r2SCAN meta-GGA run on Cu2Ni4Zn3 [C2/m] finished: ρ × λ (worst axis) = 9.96 ×10⁻¹⁶ Ω m²
r2SCAN meta-GGA run on BaMg(SO4)2 [R-3] finished: rigidity modulus = 37.4 GPa, modulus of elasticity = 92.4 GPa, ν = 0.23, density = 3.85 g cm⁻³, modulus of hydrostatic compression = 56.2 GPa, universal elastic anisotropy (AU) = 0.90
r2SCAN+U shifted to the HSE06 gap run on F7OV3 [C222_1] finished: long-wavelength limit of the optical refractive index n∞ = 1.95, optical permittivity ε_opt = 3.80, refractive index at a wavelength of 589 nm = 2.26, long-wavelength refractive-index anisotropy = 0.992, birefringence (λ = 589 nm) = 1.597, absorption threshold for vertical transitions at α = 1 μm⁻¹ = 2.72 eV
r2SCAN meta-GGA run on K4P2Se6·4H2O [Cmce] finished: EFG tensor eigenvalue Vzz for P = 0.30 ×10²¹ V/m², EFG asymmetry parameter η at the P site = 0.27, EFG tensor eigenvalue Vzz for O = -14.1 ×10²¹ V/m², EFG asymmetry parameter η at the O site = 0.81, O NQCC (absolute value) = 8.75 MHz, highest-frequency O NQR line = 2.39 MHz
r2SCAN meta-GGA run on CrAl8 [I4/mmm] finished: saturation magnetization = 0.27 T, spin polarization at EF = 8 %
r2SCAN meta-GGA run on Ti4NiGe3 [I4/mcm] finished: plasma energy ħω_p = 2.48 eV, root mean square (RMS) electron velocity on the Fermi surface = 2.30 ×10⁵ m/s, bulk resistivity × electron mean free path = 21.1 ×10⁻¹⁶ Ω m², ħω_p,min = 2.22 eV, ωp,max = 2.94 eV, resistivity scaling figure of merit ρλ for the best axis = 16.2 ×10⁻¹⁶ Ω m²
r2SCAN meta-GGA run on Mo14TiV [Cmmm] finished: mean atomic volume = 15.5 Å³ per atom
r2SCAN meta-GGA run on Ge2Ni3 [Cmcm] finished: absorption cross section per particle volume (C_abs/V) for a small sphere immersed in water, 400 to 700 nm = 16 μm²/μm³, absorption cross section per particle volume (C_abs/V) for a small sphere immersed in water, 700 to 1350 nm = 5.4 μm²/μm³